1. V2NiRh5 (I4/mmm): r²SCAN 3d-projected local density of states at the Fermi level per eV per vanadium atom 0.57, 3d-projected local density of states at the Fermi level per eV per nickel atom 0.68, 4d-projected local density of states at the Fermi level per eV per rhodium atom 0.51
2. SrNiPdGa2 (I-4m2, #119): r²SCAN 4d-projected local density of states at the Fermi level per eV per strontium atom 0.43, 3d-projected local density of states at the Fermi level per eV per nickel atom 0.80, 4d-projected local density of states at the Fermi level per eV per palladium atom 0.28, 4s-projected local density of states at the Fermi level per eV per gallium atom 0.056, 4p-projected local density of states at the Fermi level per eV per gallium atom 0.58
3. SrZn2GeSi (I4mm, #107): r²SCAN 4d-projected local density of states at the Fermi level per eV per strontium atom 0.13, 3d-projected local density of states at the Fermi level per eV per zinc atom 0.007, 4s-projected local density of states at the Fermi level per eV per germanium atom 0.016, 4p-projected local density of states at the Fermi level per eV per germanium atom 0.17, 3p-projected local density of states at the Fermi level per eV per silicon atom 0.17
4. Ti4Ni2O (Fd-3m): r²SCAN 3d-projected local density of states at the Fermi level per eV per titanium atom 0.80, 3d-projected local density of states at the Fermi level per eV per nickel atom 0.49, 2p-projected local density of states at the Fermi level per eV per oxygen atom 0.037
5. Co2RhCl8 (C2/m): r²SCAN+U+rVV10 3d-projected local density of states at the Fermi level per eV per cobalt atom 0.14, 4d-projected local density of states at the Fermi level per eV per rhodium atom 0.51, 3p-projected local density of states at the Fermi level per eV per chlorine atom 0.16
6. Y6AlS4 (Cmcm, #63): r²SCAN 4d-projected local density of states at the Fermi level per eV per yttrium atom 0.73, 3p-projected local density of states at the Fermi level per eV per aluminum atom 0.22, 3p-projected local density of states at the Fermi level per eV per sulfur atom 0.053
7. CaCu2In5 (Immm, #71): r²SCAN 3d-projected local density of states at the Fermi level per eV per calcium atom 0.22, 3d-projected local density of states at the Fermi level per eV per copper atom 0.059, 5s-projected local density of states at the Fermi level per eV per indium atom 0.067, 5p-projected local density of states at the Fermi level per eV per indium atom 0.23
8. Ti6InAl5 (Immm): r²SCAN 3d-projected local density of states at the Fermi level per eV per titanium atom 1.15, 5s-projected local density of states at the Fermi level per eV per indium atom 0.007, 5p-projected local density of states at the Fermi level per eV per indium atom 0.18, 3p-projected local density of states at the Fermi level per eV per aluminum atom 0.16
9. Pd2GeAs (Pmc2_1, #26): r²SCAN 4d-projected local density of states at the Fermi level per eV per palladium atom 0.30, 4s-projected local density of states at the Fermi level per eV per germanium atom 0.12, 4p-projected local density of states at the Fermi level per eV per germanium atom 0.36, 4s-projected local density of states at the Fermi level per eV per arsenic atom 0.10, 4p-projected local density of states at the Fermi level per eV per arsenic atom 0.43
10. LaPt2O4 (I4_1/a, #88): r²SCAN 5d-projected local density of states at the Fermi level per eV per lanthanum atom 0.061, 4f-projected local density of states at the Fermi level per eV per lanthanum atom 0.043, 5d-projected local density of states at the Fermi level per eV per platinum atom 0.97, 2p-projected local density of states at the Fermi level per eV per oxygen atom 0.36
11. SmCo4B4 (P4_2/n, #86): r²SCAN 5d-projected local density of states at the Fermi level per eV per samarium atom 0.32, 3d-projected local density of states at the Fermi level per eV per cobalt atom 0.65, 2p-projected local density of states at the Fermi level per eV per boron atom 0.12
12. YRhSbO (P4/nmm): r²SCAN 4d-projected local density of states at the Fermi level per eV per yttrium atom 0.19, 4d-projected local density of states at the Fermi level per eV per rhodium atom 0.87, 5s-projected local density of states at the Fermi level per eV per antimony atom 0.005, 5p-projected local density of states at the Fermi level per eV per antimony atom 0.50, 2p-projected local density of states at the Fermi level per eV per oxygen atom 0.049